Formula, Space group, Theory, Result
C13H14Br2, P-1, r2SCAN+rVV10 shifted to the HSE06 gap, refractive index at long wavelengths 1.70; electronic permittivity 2.88; refractive index at 589 nm 1.72; birefringence at long wavelengths 0.086; birefringence at 589 nm 0.094; Abbe number 45
RbSrBiCl6 (rubidium strontium bismuth chloride), P-31c, r2SCAN shifted to the HSE06 gap + SOC, refractive index at long wavelengths 1.77; electronic permittivity 3.15; refractive index at 589 nm 1.83; birefringence at long wavelengths 0.024; birefringence at 589 nm 0.026; Abbe number 17
K3BiHg2O6 (potassium bismuth mercury oxide), C2/m, r2SCAN shifted to the HSE06 gap, refractive index at long wavelengths 2.02; electronic permittivity 4.07; refractive index at 589 nm 2.10; birefringence at long wavelengths 0.238; birefringence at 589 nm 0.253; onset of direct absorption at 1 per μm 2.72 eV
C9H14GdN3O10, P-1, r2SCAN+rVV10 shifted to the HSE06 gap, refractive index at long wavelengths 1.63; electronic permittivity 2.66; refractive index at 589 nm 1.65; birefringence at long wavelengths 0.130; birefringence at 589 nm 0.138; Abbe number 53